DFT results

When tetragonal Zr3Fe2Rh in P4/mmm is calculated with vdW-DF-cx, the calculated electronic band gap is 0.00 eV.
When monoclinic CuAg3Zn2Zr2Se8 in C2 is calculated with MN15, the calculated electronic band gap is 3.28 eV.
When monoclinic Y5ZrSb6(010) surface in C2/m (t_film = 12.8 Å) is calculated with hybrid DFT (HSE06), the calculated electronic band gap is 0.00 eV.
When monoclinic LaCuO3(100) surface in P21/c (t_film = 12.8 Å) is calculated with HISS, the calculated electronic band gap is 3.46 eV.
We ran DFT (PBEsol) on rhombohedral Ta3W3Mo(11-20) surface in R3m (t_film = 9.0 Å) and found that its calculated electronic band gap is 0.00 eV.
We ran HISS on orthorhombic Mg5Rh6Sn(010) surface in Cmmm (t_film = 19.7 Å) and found that its calculated electronic band gap is 0.00 eV.
When the (10-10) surface of BaTaSe3 in P63/mmc (12.3 Å film) is calculated with vdW-DF-cx, the calculated electronic band gap is 0.00 eV.
We ran HSEsol on an atomically thin sheet of rhombohedral CaGe2As2 in R-3m (2-layer slab) and found that its calculated electronic band gap is 0.32 eV.
When hexagonal TaFeGe(11-20) surface in P63mc (t_film = 8.1 Å) is calculated with HSEsol, the calculated electronic band gap is 0.00 eV.
We ran BLYP+SOC on orthorhombic CsNa2H3(100) surface in Immm (t_film = 8.2 Å) and found that its calculated electronic band gap is 3.01 eV.
When the (11-20) surface of LuTlPo2 in R-3m (4.4 Å film) is calculated with hybrid DFT (HSE06), the calculated electronic band gap is 2.32 eV.
We ran HSEsol on Zr2PbC MAX phase(11-20) surface (t_film = 8.4 Å) and found that its calculated electronic band gap is 0.00 eV.